Computed values

According to HSE, AuGaMgY (space group F-43m) (uniaxially strained by -1% along [110]) has a softest optical mode frequency at q = 0 (negative if unstable) of 81.02 1/cm.
According to r2SCAN+D3(BJ), Bi4As2Se3 (space group P-3m1) has a softest optical mode frequency at q = 0 (negative if unstable) of 17.27 1/cm.
According to HISS, SiTi3 (space group Pm-3n) has a calculated band gap of 0.0 eV.
According to HSE, MoZr5 (space group C2/m) has a mean atomic volume of 22 A^3/atom.
According to r²SCAN, PtRh5 (space group P-62m) has a density of electronic states g(E) within roughly 0.2 eV on either side of the Fermi level of 1.774 states/eV per atom, an orientationally averaged unscreened plasma frequency of 7.616 eV, an unscreened plasma energy in the basal plane of 7.140 eV, a c-axis Drude plasma frequency of 8.488 eV, a direction-averaged resistivity scaling figure of merit (ρ0λ) of 3.918 10⁻¹⁶ Ω m² and an ab-plane ρ × λ of 4.783 10⁻¹⁶ Ω m².
At the r²SCAN level, MgS4TeZn4 (space group R3m) shows a formation energy of -1.0 eV/atom.
According to r2SCAN+D3(BJ), MgO2Sn (space group I4mm) (remark: without LO-TO splitting) has a highest phonon wavenumber at q = 0 (without LO–TO splitting) of 591 1/cm.
At the optB88-vdW level, In2Te (space group Cmcm) ((100) biaxial strain, ε = +2%) shows a calculated band gap of 0.0 eV.
According to GGA-PBEsol, GeLi2S2Se2Th (space group P2/m) has a calculated band gap of 0.7 eV.
According to SevenNet-0 (machine-learned potential), CCsFO3Sr (space group P-6m2) ((11-20) biaxial strain, ε = -0.75%) has a mean atomic volume of 18 A^3/atom.
At the HSE level, Hg2S2Te3Zn3 (space group Imm2) shows a calculated minimum direct band gap of 0.703 eV and a hole conductivity effective mass (directional harmonic mean) of 0.212 mₑ.
According to HSE, LaP2Pt2Sr (space group P-3m1) (remark: without LO-TO splitting) has a highest phonon wavenumber at q = 0 (without LO–TO splitting) of 283 1/cm.
At the GGA-PBEsol level, Ag3O4Sb (space group R3c) shows a mean atomic volume of 15 A^3/atom.
According to r²SCAN, Mg2SSe (space group I-42d) ((001) biaxial strain, ε = -3%) (remark: without LO-TO splitting) has a highest phonon wavenumber at q = 0 (without LO–TO splitting) of 357 1/cm.
At the GGA-PBEsol level, Cu4Si (space group I4/m) (ε = +2.25% along [001], all other strain components zero) shows a softest optical mode frequency at q = 0 (negative if unstable) of 126.8 1/cm.
At the HSE level, N2OSr3Zn (space group P4/mmm) shows a mean atomic volume of 19 A^3/atom.
At the r²SCAN level, TiRhNiCu (space group Pmmm) (on the lattice of HfRhNiCu) shows a softest optical mode frequency at q = 0 (negative if unstable) of 123.5 1/cm.
According to GGA-PBEsol, Al3CuNiRu (space group P4mm) (remark: without LO-TO splitting) has a highest phonon wavenumber at q = 0 (without LO–TO splitting) of 362 1/cm.
According to r2SCAN+rVV10, BiNiSc2 (space group Amm2) has a formation energy of -0.5 eV/atom.
At the DFT-LDA level, Ge3HfO8 (space group Cmmm) shows a calculated minimum direct band gap of 1.980 eV.
At the GGA-PBEsol level, InPO4 (space group I-4) shows an average electron effective mass of 0.62 mₑ.
At the r²SCAN level, wurtzite ZnO (space group P63mc) (+1.6% biaxial strain in the (11-20) plane, other dimensions held) shows an avg. NN distance rNN of 1.995 Å, a shortest bond length from O to its first coordination sphere of 1.995 Å and a longest center-to-vertex distance in the O coordination polyhedron of 2.002 Å.
At the B3PW91 level, AcBiNa2Se4 (space group P2/m) shows a calculated minimum direct band gap of 2.830 eV.
According to r²SCAN, wurtzite AlN (space group P63mc) (-2.4% biaxial strain in the (11-20) plane, other dimensions held) has an avg. NN distance rNN of 1.854 Å, a shortest bond length from Al to its first coordination sphere of 1.854 Å and a longest center-to-vertex distance in the Al coordination polyhedron of 1.867 Å.